First-principles data

| crystal | space group | case | functional | remark | result |
|---|---|---|---|---|---|
| SrCa3O4 | Pm-3m | +1% biaxial strain in the (001) plane | vdW-DF-C09 | - | E_strain 2.119 meV per atom; average in-plane normal stress (+ tensile, − compressive) 2.302 GPa |
| Pt4S3Se2Te3 | P3m1 | - | HSE06 | - | calculated band gap 0.0 eV |
| Cu4Si | I4/m | +2.25% uniaxial strain along [001] | LDA | without LO-TO splitting | top zone-centre optical mode 313 cm⁻¹ |
| AlB3N4 | P-43m | -1.5% axial strain in the [111] direction | PET-OMAD-S (machine-learned potential) | - | E_strain 3.355 meV per atom; uniaxial stress σ (positive in tension) -10.35 GPa |